We ran AM05 on Zr₃AlC₂N₂ in P3m1, No. 156 (lattice fixed to that of Nb₃AlC₂N₂) and found that its DOS near EF (about ±0.2 eV) is 0.454 states/eV per atom.
We ran HSE06 on VHf₂S₂Se₄ in C2, No. 5 and found that its net magnetic moment μ is 0.11 Bohr magnetons per atom.
We ran PBEsol on Rb₂TlNO₄ in Imm2, No. 44 and found that its average electron effective mass is 0.83 m0.
When AgCuFe₂O₄ in P-6m2, No. 187 is calculated with optB88-vdW (remark: doubtful: it includes the strain energy of another functional's geometry), the heat of formation is -1.13 eV/atom.
When NbMo₂Se₂Te₄ in P3m1, No. 156 (under biaxial strain of -3% in the (0001) plane) is calculated with rVV10 (remark: without LO-TO splitting), the highest Γ-point phonon frequency is 290 cm^-1.
When Pb3Sn3SeS5 in Cm is calculated with r2SCAN, the wavenumber of the lowest-lying optical phonon at the Brillouin zone centre (negative if imaginary) is 40.44 cm^-1.
When Ta₂NbIr in P4/mmm, No. 123 is calculated with PBEsol+DMFT, the long-time d-shell moment in the paramagnet (maximum over sites) is 0.104 Bohr magnetons, the instantaneous d-shell moment (maximum over sites) is 1.697 Bohr magnetons and the quasiparticle mass renormalisation is 1.033.
When CsK₃H₃Br in Pmmm, No. 47 is calculated with PBEsol, the average volume per atom is 28.5 Å³/atom.
We ran PBEsol on ordered Cs₀.₅Rb₀.₅ZnBi in P4mm, No. 99 and found that its B0 is 17 GPa.
We ran HSE06+D3(BJ) on YSc₃S₆ in Cm, No. 8 and found that its harmonic mean of the directional hole effective masses is 0.904 m0, its modulus of rigidity (Hill average) is 23.25 GPa, its Young's modulus E in the Hill approximation is 59.97 GPa, its max. Γ phonon freq. (computed cell) is 370.1 cm^-1, its E_mix (ref. Sc₂S₃ and Y₂S₃, both P-3m1) is 15.62 meV/atom and its Poisson's ratio (Hill) is 0.289.
When cubic calcium metasilicate perovskite in Pm-3m, No. 221 (-1% uniaxial deformation along [001]) is calculated with HSE06, the computed min. direct gap is 7.040 eV, the strain energy is 0.843 meV/atom and the uniaxial stress σ (positive in tension) is -3.015 GPa.
We ran HSE06 on Mg2ScPd3 in P4/mmm (-1.5% uniaxial strain along [110]) and found that its average volume per atom is 16.5 Å³/atom.
When Hf3InN4 in Pm-3m is calculated with LDA, the DOS near EF (about ±0.4 eV) is 0.261 states/eV per atom, the max. Γ phonon freq. (computed cell) is 488.3 cm^-1 and the E_mix (ref. HfN and InN, both Fm-3m) is 152.2 meV/atom.
We ran r2SCAN on HfMoSi in P-62m, No. 189 (remark: doubtful) and found that its phonon resistivity ρph perpendicular to c at T = 300 K is 171.5 μΩ cm, its phonon-limited resistivity along the c axis at 300 K is 77.19 μΩ cm, its e-ph coupling constant is 0.912 and its electron mean free path at 300 K is 1.403 nm.
We ran r2SCAN on FeCo4Al3 in P4/mmm and found that its c13 is 134.5 GPa, its c33 is 290.3 GPa, its c44 is 159.0 GPa, its largest on-site spin moment is 3.046 Bohr magnetons, its Poisson's ratio (Hill) is 0.228 and its longitudinal wave velocity of the polycrystalline aggregate is 7.292 km s⁻¹.
When As₃PTe₆ in Cm, No. 8 is calculated with PET-MAD-S 1.6+D3(BJ) (machine-learned potential), the modulus of rigidity (Hill average) is 17.10 GPa, the Young's modulus E in the Hill approximation is 40.67 GPa, the max. Γ phonon freq. (computed cell) is 285.2 cm^-1, the E_mix (ref. As₂Te₃ and P₂Te₃, both C2/m) is 2.626 meV/atom and the Poisson's ratio (Hill) is 0.189.